Q: What does r²SCAN on HSE06 geometries give for a nearest-neighbor Si$_{\mathrm{Ga}}$–Ca$_{\mathrm{Ga}}$ pair in wurtzite gallium mononitride (charge +1, spin 1/2, about C1 symmetry)?
A: The net spin on all the Ca atoms is 0.04 electrons, the net spin on all the Ga atoms is -0.03 electrons, the net spin on all the N atoms is 0.99 electrons and the net spin on all the Si atoms is 0.00 electrons.

Task: estimate the DD-PBE0 on HSE06 geometries result for Ca on Y's site next to Zr on Y's site in cubic Y2O3 (Ia-3) (charge -1, spin 1/2, on the Y site with 6 O at a mean 2.28 Å and the Y site with 6 O at a mean 2.28 Å, about C1 symmetry).
Answer: net spin on all the Ca atoms 0.00 electrons, net spin on all the O atoms 0.40 electrons, net spin on all the Y atoms 0.36 electrons and net spin on all the Zr atoms 0.23 electrons

Q: What does HSE06 give for a nearest-neighbor Fe$_{\mathrm{Ga}}$–Ca$_{\mathrm{Ga}}$ pair in beta-gallium sesquioxide (charge +1, spin 3/2, on the Ga site with 6 O at a mean 2.00 Å and the Ga site with 6 O at a mean 2.00 Å, about C1 symmetry) (remark: the ground state is unsure)?
A: The net spin on all the Ca atoms is 0.00 electrons, the net spin on all the Fe atoms is 2.81 electrons, the net spin on all the Ga atoms is 0.03 electrons and the net spin on all the O atoms is 0.16 electrons.